Simulation summary

At the r2SCAN level, tetragonal CsK2PdH3 (P4/mmm) shows a net spin moment of 0.0 μ_B/atom.